First-principles data

r2SCAN predicts that a Zn atom (bonded to 4 O; 3.90 Å from the defect) at an O vacancy (charge 0; the missing O was bonded to 2 Ga and 1 Zn; nearest metals Zn at 1.4 Å, Ga at 1.7 Å, Ga at 3.0 Å, Ga at 3.1 Å and Ga at 3.4 Å) in amorphous Ga-Zn-O with Ga:Zn = 1:1 (remark: not checked against measurements; a learned potential made the glass; with the core hole its sign may differ) has an initial-state ΔBE(Zn 1s) vs. the Zn mean in the defect-free film of -0.03 eV and a Zn 1s binding energy shift in the initial-state approximation, relative to the same atom without the defect of -0.06 eV.

r2SCAN predicts that a Zn atom (bonded to 4 O; 2.55 Å from the defect) at interstitial H (charge +1; as a hydroxyl; nearest metals Ga at 2.5 Å, Zn at 2.6 Å, In at 3.0 Å, Zn at 3.0 Å and Zn at 3.1 Å) in non-crystalline In–Ga–Zn oxide with [In]:[Ga]:[Zn] = 1:3:6 (remark: not checked against measurements; a learned potential made the glass; without the cell's charged background, about 0.2 eV higher per unit of positive charge; with the core hole its sign may differ) has an initial-state ΔBE(Zn 1s) vs. the Zn mean in the defect-free film of 0.02 eV and a Zn 1s binding energy shift in the initial-state approximation, relative to the same atom without the defect of 0.38 eV.

r2SCAN predicts that a Zn atom (bonded to 4 O; 3.74 Å from the defect) at an O vacancy with one H 2.1 Å away (charge -1; as H on metal; the missing O was bonded to 3 In; the metals nearest to the vacant site are In at 1.8 Å, In at 2.1 Å, In at 2.5 Å, In at 3.7 Å and In at 3.7 Å) in non-crystalline In–Ga–Zn oxide with [In]:[Ga]:[Zn] = 3:1:2 (remark: not checked against measurements; a learned potential made the glass; the structure isn't a minimum in HSE06; it may ionize in a larger cell; metals trap two of the electrons, and in HSE06 such forms are almost never as stable as charge +1; without the cell's charged background, about 0.2 eV higher per unit of positive charge; with the core hole its sign may differ) has an initial-state ΔBE(Zn 1s) vs. the Zn mean in the defect-free film of 0.05 eV and a Zn 1s binding energy shift in the initial-state approximation, relative to the same atom without the defect of -0.16 eV.

r2SCAN predicts that a Zn atom (bonded to 4 O; 3.96 Å from the defect) at interstitial H (charge -1; as H on metal; nearest metals In at 1.8 Å, Zn at 2.2 Å, In at 2.8 Å, In at 3.2 Å and In at 3.2 Å) in non-crystalline In–Ga–Zn oxide with [In]:[Ga]:[Zn] = 10:1:1 (remark: not checked against measurements; a learned potential made the glass; usually not the lowest form at this charge; includes a lasting rearrangement of the glass; without the cell's charged background, about 0.2 eV higher per unit of positive charge; with the core hole its sign may differ) has an initial-state ΔBE(Zn 1s) vs. the Zn mean in the defect-free film of -0.34 eV and a Zn 1s binding energy shift in the initial-state approximation, relative to the same atom without the defect of -0.04 eV.

r2SCAN predicts that a Zn atom (bonded to 5 O; to 4 O without the defect; 3.40 Å from the defect) at interstitial H (charge -1; as a hydroxyl; nearest metals Ga at 2.4 Å, Ga at 2.5 Å, Zn at 2.8 Å, Ga at 2.8 Å and Zn at 3.3 Å) in amorphous Ga-Zn-O with Ga:Zn = 1:2 (remark: not checked against measurements; a learned potential made the glass; it may ionize in a larger cell; metals trap two of the electrons, and in HSE06 such forms are almost never as stable as charge +1; includes a lasting rearrangement of the glass; without the cell's charged background, about 0.2 eV higher per unit of positive charge; with the core hole its sign may differ) has an initial-state ΔBE(Zn 1s) vs. the Zn mean in the defect-free film of -0.20 eV and a Zn 1s binding energy shift in the initial-state approximation, relative to the same atom without the defect of 0.58 eV.

r2SCAN gives a Zn atom (bonded to 5 O; to 4 O without the defect; 3.44 Å from the defect) at interstitial H (charge -1; as H on metal; nearest metals Zn at 1.7 Å, In at 1.9 Å, Zn at 2.6 Å, In at 3.2 Å and In at 3.3 Å) in amorphous In-Ga-Zn oxide (In:Ga:Zn = 5:1:3) (remark: not checked against measurements; a learned potential made the glass; usually not the lowest form at this charge; includes a lasting rearrangement of the glass; without the cell's charged background, about 0.2 eV higher per unit of positive charge; with the core hole its sign may differ) an initial-state ΔBE(Zn 1s) vs. the Zn mean in the defect-free film of 0.01 eV and a Zn 1s binding energy shift in the initial-state approximation, relative to the same atom without the defect of -0.02 eV.

r2SCAN predicts that a Zn atom (bonded to 4 O; 3.69 Å from the defect) (the higher in shift of 2 such) at an O vacancy (charge 0; the missing O was bonded to 1 In and 3 Zn; nearest metals Zn at 1.5 Å, In at 1.9 Å, Zn at 2.3 Å, Zn at 2.5 Å and Zn at 3.7 Å) in non-crystalline In–Ga–Zn oxide with [In]:[Ga]:[Zn] = 2:1:2 (remark: not checked against measurements; a learned potential made the glass; with the core hole its sign may differ) has an initial-state ΔBE(Zn 1s) vs. the Zn mean in the defect-free film of 0.17 eV and a Zn 1s binding energy shift in the initial-state approximation, relative to the same atom without the defect of -0.08 eV.

r2SCAN predicts that a Zn atom (bonded to 4 O; 2.35 Å from the defect) at interstitial H (charge +1; as a hydroxyl; nearest metals Zn at 2.4 Å, Zn at 2.4 Å, Zn at 2.6 Å, Zn at 2.6 Å and In at 2.6 Å) in amorphous In-Zn-O with In:Zn = 1:3 (remark: not checked against measurements; a learned potential made the glass; without the cell's charged background, about 0.2 eV higher per unit of positive charge; with the core hole its sign may differ) has an initial-state ΔBE(Zn 1s) vs. the Zn mean in the defect-free film of 0.40 eV and a Zn 1s binding energy shift in the initial-state approximation, relative to the same atom without the defect of 0.14 eV.

r2SCAN predicts that a Zn atom (bonded to 4 O; to 5 O without the defect; 3.46 Å from the defect) at an O vacancy with one H 2.7 Å away (charge -1; as H on metal; the missing O was bonded to 1 In and 2 Zn; the metals nearest to the vacant site are Zn at 1.2 Å, Zn at 1.8 Å, In at 2.3 Å, Ga at 2.9 Å and Ga at 2.9 Å) in a-InGaZnO<sub>4</sub> (remark: not checked against measurements; a learned potential made the glass; metals trap two of the electrons, and in HSE06 such forms are almost never as stable as charge +1; without the cell's charged background, about 0.2 eV higher per unit of positive charge; with the core hole its sign may differ) has an initial-state ΔBE(Zn 1s) vs. the Zn mean in the defect-free film of 0.14 eV and a Zn 1s binding energy shift in the initial-state approximation, relative to the same atom without the defect of 0.11 eV.

r2SCAN gives a Zn atom (bonded to 4 O; 3.89 Å from the defect) at an O vacancy with one H 3.3 Å away (charge -1; as H on metal; the missing O was bonded to 3 In and 1 Zn; the metals nearest to the vacant site are In at 1.8 Å, In at 1.9 Å, In at 2.0 Å, In at 3.4 Å and In at 3.5 Å) in amorphous In-Zn-O with In:Zn = 2:1 (remark: not checked against measurements; a learned potential made the glass; metals trap two of the electrons, and in HSE06 such forms are almost never as stable as charge +1; without the cell's charged background, about 0.2 eV higher per unit of positive charge; with the core hole its sign may differ) an initial-state ΔBE(Zn 1s) vs. the Zn mean in the defect-free film of -0.07 eV and a Zn 1s binding energy shift in the initial-state approximation, relative to the same atom without the defect of -0.10 eV.

r2SCAN gives a Zn atom (bonded to 4 O and 1 H; to 4 O without the defect; 2.16 Å from the defect) at interstitial H (charge -1; as H on metal; nearest metals In at 1.8 Å, In at 2.1 Å, Zn at 2.2 Å, Zn at 2.4 Å and Zn at 3.2 Å) in non-crystalline In–Ga–Zn oxide with [In]:[Ga]:[Zn] = 1:1:4 (remark: not checked against measurements; a learned potential made the glass; usually not the lowest form at this charge; without the cell's charged background, about 0.2 eV higher per unit of positive charge; with the core hole its sign may differ) an initial-state ΔBE(Zn 1s) vs. the Zn mean in the defect-free film of -0.01 eV and a Zn 1s binding energy shift in the initial-state approximation, relative to the same atom without the defect of -0.04 eV.

r2SCAN predicts that a Zn atom (bonded to 5 O; to 4 O without the defect; 3.23 Å from the defect) at an O vacancy (charge 0; the missing O was bonded to 1 In, 1 Ga and 1 Zn; nearest metals In at 1.3 Å, Ga at 1.7 Å, Zn at 3.2 Å, In at 3.4 Å and Zn at 3.5 Å) in non-crystalline In–Ga–Zn oxide with [In]:[Ga]:[Zn] = 1:2:1 (remark: not checked against measurements; a learned potential made the glass; includes a lasting rearrangement of the glass; with the core hole its sign may differ) has an initial-state ΔBE(Zn 1s) vs. the Zn mean in the defect-free film of 0.13 eV and a Zn 1s binding energy shift in the initial-state approximation, relative to the same atom without the defect of 0.06 eV.